DFT results

- W in Im-3m: HSE06+D3 compression modulus 357 GPa; vs measured: bulk modulus = 311 GPa (293 K)
- Li2PbGeS4 in I-42m: r2SCAN+rVV10 cohesive energy (E_c) 3.80 eV/atom